Calculated properties

SCAN+rVV10 run on CsNbCl6 (R-3m) finished: mean electron mass = 1.04 m_e
mBEEF run on YLuVAsO₈ (I-4m2) finished: mean electron mass = 2.36 m_e
r2SCAN run on Ca4N2ClI (P-6m2) finished: mean electron mass = 0.73 m_e
GLLB-SC run on Sr₂Sn (Fm-3m) finished: mean electron mass = 0.49 m_e
LDA run on Sr2TiPbO6 (Fm-3m) finished: mean electron mass = 0.38 m_e
PBEsol run on IrSiTe (P2₁/c) (remark: doubtful) finished: mean electron mass = 0.77 m_e
r2SCAN+SOC run on Y₃CuPbS₇ (P6₃) finished: mean electron mass = 0.55 m_e
MN12-L run on Sr₂AlO₃H (I4mm) finished: mean electron mass = 1.75 m_e
r2SCAN run on Au₂SrSnCl₆ (R-3) finished: mean electron mass = 0.64 m_e
PBEsol run on K2Mg2PBi (P4mm) finished: mean electron mass = 0.12 m_e
WC run on Na₅InO₄ (C2/m) finished: mean electron mass = 0.32 m_e
PBEsol+D3(BJ) run on KRbSe (F-43m) finished: mean electron mass = 0.32 m_e
LAK run on ordered In₀.₄Al₀.₆As₀.₈Sb₀.₂ (R3m) finished: mean electron mass = 0.11 m_e
rVV10 run on ordered ScBr₀.₅Cl₂.₅ (P1) (remark: doubtful) finished: mean electron mass = 3.09 m_e
PBEsol run on Cs₂LiRhBr₆ (P-3m1) (remark: doubtful) finished: mean electron mass = 1.20 m_e
r2SCAN run on MgSn₂S₂Se (Immm) (remark: doubtful: the gap is so narrow that the bands may be inverted) finished: mean electron mass = 0.25 m_e
TASK run on CaYAgTe₃ (Cmcm) finished: mean electron mass = 0.73 m_e
r2SCAN+rVV10 run on HgPbS₂ (Cm) finished: mean electron mass = 0.62 m_e
PBEsol run on Cs2GeClBr5 (I4mm) finished: mean electron mass = 0.39 m_e
HSE06+D3(BJ) run on SbSe2S3F (P1) (remark: doubtful) finished: mean electron mass = 0.76 m_e
PBEsol run on RbK₂TlBr₄ (P2/m) finished: mean electron mass = 0.56 m_e
PBEsol run on Ca2AlTaO6 (Fm-3m) finished: mean electron mass = 0.74 m_e
v2-sregTM run on LiInS2 (R-3m) finished: mean electron mass = 0.48 m_e
HSE06 run on MnAlSi (I4mm) finished: mean electron mass = 0.93 m_e
LDA run on LaAgCdAs₂ (P3m1) (remark: doubtful: the gap is so narrow that the bands may be inverted) finished: mean electron mass = 0.05 m_e
HSE06 run on GaB₄As₄Sb (Imm2) finished: mean electron mass = 0.31 m_e
r2SCAN run on ordered Mg₀.₂₅Zn₀.₇₅Se₀.₅Te₀.₅ (P3m1) finished: mean electron mass = 0.15 m_e
PBEsol run on Ca₄NPTe (Cmcm) finished: mean electron mass = 0.31 m_e
r2SCAN+D3(BJ)+SOC run on Ag3TiF7 (Cm) finished: mean electron mass = 0.74 m_e
HISS run on MgHg4Se2Te3 (I-4m2) finished: mean electron mass = 0.06 m_e
rev-vdW-DF2 run on Ti2S4Br3Cl (P1) finished: mean electron mass = 2.64 m_e
OFR2 run on Cd₂MgBeS₂Se₂ (Pm) finished: mean electron mass = 0.20 m_e